Calculated properties

We ran r2SCAN on Cu2GeSeS2 (Imm2) and found that its 3d-projected electron count per Cu site in the occupied bands is 9.7, its occupied Cu 3d band centre relative to EF is -2.36 eV, its 4s-projected electron count per Ge site in the occupied bands is 1.3, its occupied Ge 4s band centre relative to EF is -10.73 eV, its 4p-projected electron count per Ge site in the occupied bands is 2.2 and its 4p-projected electron count per Se site in the occupied bands is 4.5. When Sr4Mg3In (#123) is calculated with r2SCAN, the 5s-projected electron count per In site in the occupied bands is 1.7, the occupied In 5s band centre relative to EF is -5.05 eV, the 5p-projected electron count per In site in the occupied bands is 3.0 and the occupied In 5p band centre relative to EF is -1.09 eV.